Simulation summary

r2SCAN run on zinc-blende magnesium selenide finished: r2SCAN-calculated ε_inf = 4.24; vs experiment: MgSe (rock-salt, Fm-3m): electronic permittivity 5.95
r2SCAN run on orthorhombic Ga₂SnGeS₆ (Fdd2) finished: r2SCAN-calculated ε_inf = 6.16
r2SCAN run on NaOCN (R3m) finished: r2SCAN-calculated ε_inf = 2.14
r2SCAN run on CaAl2O4 (P6322) finished: r2SCAN-calculated ε_inf = 2.78